Computed values

formula & space group & system & functional & remark & result \\
\hline
m-ZrO$_2$ & - & Mg$_{Zr}$-Nb$_{Zr}$, ground-state configuration in each charge state & r²SCAN & not checked against measurements & V$_{rel}$ (q = -2, E$_F$ = VBM) 0.0 Å3; charge-state -2 relaxation volume, Fermi level pinned to the conduction band edge -0.2 Å3 \\
zinc-blende GaAs & F-43m & Bi on Ga's site, in its lowest form at each charge & r²SCAN & - & V$_{rel}$ (q = +2, E$_F$ = VBM) 22.0 Å3; charge-state +2 relaxation volume, Fermi level pinned to the conduction band edge 57.4 Å3; change in formation energy per unit tensile biaxial strain in the (001) plane for charge state +2 with the Fermi level at the valence band maximum -114 meV/%; dE_f/dε (uniaxial stress ∥ [110], tensile ε > 0, q = +2, E$_F$ = E$_{VBM}$) -56 meV/% \\
baddeleyite-type HfO$_2$ & - & F$_{O}$-Sc$_{Hf}$, ground-state configuration in each charge state & DD-r2SCAN & not checked against measurements & V$_{rel}$ (q = +1, E$_F$ = VBM) 0.0 Å3; charge-state +1 relaxation volume, Fermi level pinned to the conduction band edge 1.2 Å3 \\
corundum (Al$_2$O$_3$) & - & Ge$_{Al}$-Hf$_{Al}$, ground-state configuration in each charge state & r²SCAN & not checked against measurements & relaxation volume ΔV$_{rel}$ of the 0 charge state 19.7 Å3; biaxial strain coefficient of the formation energy, (001) plane, tensile strain positive, charge state q = 0 -549 meV/%; dE_f/dε (uniaxial stress ∥ [100], tensile ε > 0, q = 0) -194 meV/% \\
diamond-cubic Ge & - & Fe$_{Ge}$ defect, ground-state configuration in each charge state & HSE06 & - & V$_{rel}$ (q = -2, E$_F$ = VBM) 4.8 Å3; charge-state -2 relaxation volume, Fermi level pinned to the conduction band edge -11.4 Å3; minimum dE_f/dε over defect orientations for biaxial tensile strain in the (001) plane, q = -2, E$_F$ at the VBM -35 meV/%; biaxial strain coefficient of the defect formation energy ((001) plane, tensile positive), highest value over all orientations, charge state -2, Fermi energy at the valence-band edge -16 meV/%; dE_f/dε for uniaxial stress ∥ [110] (ε > 0 in tension, q = -2, E$_F$ = E$_{VBM}$, min. over orientations) -17 meV/%; max. dE_f/dε over orientations (uniaxial stress ∥ [110], tensile ε > 0, q = -2, E$_F$ = E$_{VBM}$) -8 meV/% \\
ZrSiO4 & I41/amd & F on O's site next to La on Zr's site, in its lowest form at each charge & HSE06 & not checked against measurements & relaxation volume ΔV$_{rel}$ of the 0 charge state 17.1 Å3; biaxial strain coefficient of the formation energy, (001) plane, tensile strain positive, charge state q = 0 -288 meV/%; strain derivative of the defect formation energy for uniaxial stress along [100] (tensile strain positive), charge state 0, minimum over defect orientations -150 meV/%; strain derivative of the defect formation energy for uniaxial stress along [100] (tensile strain positive), charge state 0, maximum over defect orientations -125 meV/% \\
rutile GeO$_2$ & - & Co$_{i}$ defect, in the energetically most favorable arrangement on its migration route & HSE06 & a rival form or path lies close; not checked against measurements & V$_{rel}$ (q = +3, E$_F$ = VBM) 15.4 Å3; charge-state +3 relaxation volume, Fermi level pinned to the conduction band edge 40.7 Å3 \\
hexagonal La2O3 & P-3m1 & F on O's site next to a vacancy of O, in its lowest form at each charge & r²SCAN & the spin is unsure; not checked against measurements & V$_{rel}$ (q = -2, E$_F$ = VBM) 7.7 Å3; charge-state -2 relaxation volume, Fermi level pinned to the conduction band edge 7.1 Å3 \\
C & Fd$\bar{3}$m & C-site Al at the (111) ISF, q = 0, impurity together with the carrier it contributes, as at high dopant concentration & r2SCAN (VASP) & - & relaxation volume far from the fault 10.2 Å3 \\
rhombohedral LaAlO$_3$ & - & Cr$_{i}$ defect, in the energetically most favorable arrangement on its migration route & r²SCAN & rough, as the host's stress is far from linear; a rival form or path lies close; not checked against measurements & V$_{rel}$ (q = +2, E$_F$ = VBM) 18.0 Å3; charge-state +2 relaxation volume, Fermi level pinned to the conduction band edge 16.1 Å3 \\
Ti$_2$CN & I4$_1$/amd & O bound to the Ti vacancy, O coordinated to 5 Ti, host C in off-lattice positions & r²SCAN & rough, from a coarse k-mesh & defect relaxation volume 0.0 Å3 \\
HfZrO4 & Pc & Y on Zr's site next to Y on Zr's site, an ordered alloy, in its lowest form at each charge & HSE06 & the pair may not be bound; not checked against measurements & V$_{rel}$ (q = -2, E$_F$ = VBM) 14.0 Å3; charge-state -2 relaxation volume, Fermi level pinned to the conduction band edge 10.5 Å3; change in formation energy per unit tensile biaxial strain in the (001) plane for charge state -2 with the Fermi level at the valence band maximum -228 meV/%; dE_f/dε (uniaxial stress ∥ [100], tensile ε > 0, q = -2, E$_F$ = E$_{VBM}$) -15 meV/% \\
CuAu-type InGaAs$_2$ & - & Zn$_{Ga}$ defect, ordered alloy, lowest-energy configuration for each charge state & HSE06 & not checked against measurements & V$_{rel}$ (q = -1, E$_F$ = VBM) -0.6 Å3; charge-state -1 relaxation volume, Fermi level pinned to the conduction band edge -17.2 Å3; change in formation energy per unit tensile biaxial strain in the (001) plane for charge state -1 with the Fermi level at the valence band maximum 29 meV/%; change in formation energy per unit tensile strain under uniaxial stress along [100] of the tetragonal cell, charge state -1, Fermi level at the valence band maximum 14 meV/% \\
diamond cubic Si & - & Sn$_{Si}$-Zn$_{Si}$, ground-state configuration in each charge state & r²SCAN & - & V$_{rel}$ (q = -1, E$_F$ = VBM) 12.4 Å3; charge-state -1 relaxation volume, Fermi level pinned to the conduction band edge 15.2 Å3; change in formation energy per unit tensile biaxial strain in the (001) plane for charge state -1 with the Fermi level at the valence band maximum -95 meV/%; dE_f/dε for uniaxial stress ∥ [110] (ε > 0 in tension, q = -1, E$_F$ = E$_{VBM}$, min. over orientations) -75 meV/%; max. dE_f/dε over orientations (uniaxial stress ∥ [110], tensile ε > 0, q = -1, E$_F$ = E$_{VBM}$) -14 meV/% \\
β-Ga$_2$O$_3$ & C2/m & Be$_{Ga}$-Mg$_{Ga}$, ground-state configuration in each charge state & DD-r2SCAN & not checked against measurements & relaxation volume ΔV$_{rel}$ of the 0 charge state 0.1 Å3; biaxial strain coefficient of the formation energy, (001) plane, tensile strain positive, charge state q = 0 -11 meV/%; dE_f/dε (uniaxial stress ∥ [100], tensile ε > 0, q = 0) 19 meV/% \\
α-GaN & - & Cd$_{Ga}$-S$_{N}$, ground-state configuration in each charge state & HSEsol & not checked against measurements & relaxation volume ΔV$_{rel}$ of the 0 charge state 19.2 Å3; biaxial strain coefficient of the formation energy, (001) plane, tensile strain positive, charge state q = 0 -363 meV/%; strain derivative of the defect formation energy for uniaxial stress along [100] (tensile strain positive), charge state 0, minimum over defect orientations -143 meV/%; strain derivative of the defect formation energy for uniaxial stress along [100] (tensile strain positive), charge state 0, maximum over defect orientations -111 meV/% \\